Formula	Case	Functional	Remark	Result
thermal ALD of CoSi₂ on Si-terminated CoSi₂(111) using Co(Me-amd)2 followed by SiH₃CH₃	doses: 10 Pa for 2 s then 100 Pa for 10 s, with 5 s purges, Me-amd: N,N'-dimethylacetamidinate	a mean-field microkinetic model on optB88-vdW//rev-vdW-DF2 (worse than guessing on published processes)	this model missed its lab check; growth from the precursor alone may be false; the precursor already loosens a ligand as it lands; the model has no sink for the precursor's carbon, so any that stays limits growth; unlimited, CVD-like growth from an endless supply of gas, with solid C favoured; the amount may depend on the film's assumed reach	net Co growth per cycle (400 °C) 62 atoms/nm²; net Si growth per cycle (400 °C) 120 atoms/nm²
thermal CoSi ALD (substrate: Co/Si-terminated CoSi(100), pulse order: Co(TMEDA)Cl₂, SiCl₄, H₂)	doses: 10 Pa for 2 s then 100 Pa for 10 s then 100 Pa for 10 s, with 5 s purges, tmeda: tetramethylethylenediamine	a mean-field microkinetic model on rev-vdW-DF2 (worse than guessing on published processes)	this model missed its lab check; growth from the precursor alone may be false; the precursor already loosens a ligand as it lands; the model has no sink for the precursor's carbon, so any that stays limits growth; self-limited growth, off the film's composition	net Co growth per cycle (300 °C) 4.2 atoms/nm²; net Si growth per cycle (300 °C) 0.20 atoms/nm²; net Co growth per cycle (400 °C) 3.1 atoms/nm²; net Si growth per cycle (400 °C) 0.0063 atoms/nm²
thermal ALD of Co on Co(0001) using Co₂(CO)₈ and CH₃OH	doses: 10 Pa for 2 s then 100 Pa for 10 s, with 5 s purges	a mean-field microkinetic model on RPBE//rev-vdW-DF2 (worse than guessing on published processes)	this model missed its lab check; the model has no sink for the precursor's carbon, so any that stays limits growth; saturation is unsure, as dense layers rebuild the surface; unlimited, CVD-like growth from an endless supply of gas	net Co growth per cycle (100 °C) 2300 atoms/nm²; net Co growth per cycle (200 °C) 110000 atoms/nm²; net Co growth per cycle (300 °C) 170000 atoms/nm²; net Co growth per cycle (400 °C) 140000 atoms/nm²